Computed values

HSE06 gives ordered Sn0.2Ge0.8O (space group C2/m) a calculated electronic band gap of 0.0 eV.

PBEsol predicts that Li2GaMnSe4 (space group P2/m) (spins alternating (010) planes) has a DOS within ~0.4 eV of E_F of 0.367 states/eV per atom, a maximum site-projected spin moment of 3.256 Bohr magnetons and an energy relative to the FM-initialized state of 104.1 meV per Mn atom.

r²SCAN+D3(BJ) gives Re3S5Se (space group P3m1) (remark: doubtful) an E_form of -0.3 eV per atom.

LDA gives Ir3Co2 (space group I4/mmm) a DOS within ~0.2 eV of E_F of 1.359 states/eV per atom, a spin polarisation in the vicinity of the Fermi level of 0.81 % and a maximum site-projected spin moment of 0.906 Bohr magnetons.

PBEsol gives Ca2ZrTaO6 (space group Fm-3m) (remark: without LO-TO splitting) a top zone-centre optical mode of 860 cm⁻¹.

PBEsol+D3(BJ) predicts that ZnGaF5 (space group Immm) (-3% uniaxial strain parallel to [100]) has a m_e* of 0.42 m₀.

PBEsol predicts that In4NSb3 (space group R3m) has a DOS within ~0.2 eV of E_F of 0.196 states/eV per atom.

vdW-DF2 gives NbMoSi (space group Pnma) (pressure: 10 GPa) a DOS within ~0.4 eV of E_F of 0.664 states/eV per atom.

PBEsol predicts that Mo3Pt5 (space group Pbam) has a lowest Γ-point phonon frequency excluding acoustic modes (imaginary reported as negative) of 64.66 cm⁻¹.

HSE06 predicts that MgCoCl3I (space group P1) has a maximum site-projected spin moment of 2.608 Bohr magnetons.

MACE-MPA-0 (machine-learned potential) gives HfV2C2 (space group Immm) an atomic volume of 12 Å3/atom.

vdW-DF2 gives PuPt2Si2 (space group P4/nmm) (remark: not the ground state) a DOS within ~0.2 eV of E_F of 1.526 states/eV per atom, a spin polarisation in the vicinity of the Fermi level of 66.49 % and a maximum site-projected spin moment of 5.066 Bohr magnetons.

MS-PBEl gives Mn4Co2GaSi (space group P-4m2) (biaxial ε_∥ = -1.2%, (001) plane) (remark: doubtful) a DOS within ~0.2 eV of E_F of 0.340 states/eV per atom, a spin polarisation in the vicinity of the Fermi level of 99.95 % and a maximum site-projected spin moment of 2.882 Bohr magnetons.

PBEsol predicts that NiZn2In (space group P6_3/mmc) has a DOS within ~0.2 eV of E_F of 0.288 states/eV per atom.

PET-MAD-S 1.6 (machine-learned potential) predicts that CaAu4Sb2 (space group R-3m) (remark: without LO-TO splitting) has a top zone-centre optical mode of 168 cm⁻¹.

PET-OMAD-S (machine-learned potential) predicts that ordered In0.4Ga0.6P0.8As0.2 (space group R3m) has an atomic volume of 23 Å3/atom.

MACE-MPA-0 (machine-learned potential) gives Ag2Sb2MnSe6 (space group C2/m) (on the lattice of Ag2Sb2MnS6) an incompressibility of 70 GPa.

HSE06+BSE predicts that monoclinic benzene (C6H6) (space group P2_1/c) (biaxially strained by +3% in the (001) plane, cell otherwise fixed) has a lowest direct exciton binding energy of 2.382 eV and a refractive index at λ = 589 nm from the Bethe–Salpeter equation of 1.844.

rVV10 gives tetraphosphorus nonasulfide (space group P2_1/c) (-1% uniaxial strain parallel to [100]) (remark: doubtful: the k-points may have missed a band edge, or a crossing of bands) a m_e* of 1.53 m₀.

PBEsol gives ScWF6 (space group Fm-3m) an atomic volume of 17 Å3/atom.

PET-OMat-S (machine-learned potential) predicts that CrMn2Pd (space group Fm-3m) (remark: doubtful: the cell is unstable against strain in DFT) has a polycrystalline longitudinal sound velocity of 4.592 km s⁻¹, a polycrystalline shear wave velocity of 1.819 km s⁻¹ and an elastic Debye temperature θ_D of 252.7 K.

HSE06 predicts that Nb11W (space group Immm) (pressure: 10 GPa) has an atomic volume of 17 Å3/atom.

r²SCAN+rVV10 gives TaWIrNi5 (space group Amm2) a DOS within ~0.2 eV of E_F of 0.628 states/eV per atom.

GAM gives ordered Sn2.5Ge1.5C (space group R3m) a DOS within ~0.2 eV of E_F of 0.147 states/eV per atom.

HSE06+D3 gives ordered Al0.5Ga0.5S (space group Cm) (remark: doubtful) a m_e* of 0.50 m₀.

PBEsol predicts that δ-AuSn (biaxial ε_∥ = -2%, (0001) plane) (remark: doubtful) has an elastic strain energy of 9.960 meV per atom.

LDA (VWN) gives Ni5Si (space group Cmmm) (FM ordering) a DOS within ~0.4 eV of E_F of 1.219 states/eV per atom and a maximum site-projected spin moment of 0.000 Bohr magnetons.

rev-vdW-DF2 gives scandium(III) selenide (space group Pnma) a polycrystalline shear wave velocity of 2.770 km s⁻¹ and an elastic Debye temperature θ_D of 333.4 K.

r2SCAN predicts that ordered Sn0.125Ge0.8125Si0.0625 (space group P3m1) has an a of 4.075 Å, a c-axis length of 26.82 Å, a theoretical density of 5.208 g/cc and an average nearest-neighbor distance ⟨d_NN⟩ of 2.473 Å.

r2SCAN predicts that Ba2PbZr3O9 (space group C2) has a m_e* of 0.67 m₀.

OFR2 gives ordered Zr0.5Ti0.5S0.5Se1.5 (space group Pm) (+1% uniaxial strain parallel to [001]) a calculated electronic band gap of 0.0 eV.

PBEsol gives Sr3Al (space group P4/mmm) (remark: doubtful) a ν (Hill average) of 0.242.